First-principles data

Al₃Be₂Zn₂Li₃S₁₀ (100) surface (P2₁)
functional: r2SCAN
surface energy γ: 0.51 J/m2

NbCuK₂OTe₃ (P2₁/c)
functional: HSE06
calculated electronic band gap: 2.07 eV

Hg5(SO4)S4 (P1)
functional: r2SCAN+rVV10
V/N: 19.7 Å³ per atom

Ir4Ga3Ge4 (R-3m)
functional: r2SCAN
calculated density: 11.55 g/cm3
energy above the convex hull of competing phases: 109 meV/atom
cohesive energy E_c: 5.06 eV atom⁻¹
Fermi-level density of states: 0.45 per eV per atom

terbium(III) oxide (Tb₂O₃) (C2/m)
functional: r2SCAN
remark: 4f levels left out
calculated electronic band gap: 4.49 eV
observed: Tb2O3 (Ia-3): band gap 3.8 eV

Sn5O6 (P21/c), ion: O, by: vacancy, directions: 1
functional: a search for hops corrected in HSE06 (with a learned potential, which alone relaxed some or all structures)
remark: here with no correction for the supercell's size
O vacancy migration barrier along the lowest-energy path (HSE06): 0.15 eV

HfZn₄Lu₂O₄S₅ (I-4m2)
functional: r2SCAN
magnetic moment per atom: 0.00 μB per atom

Ir₄Y₅Ge₁₀ (100) surface (P4/mbm)
functional: r2SCAN
work function: 4.11 eV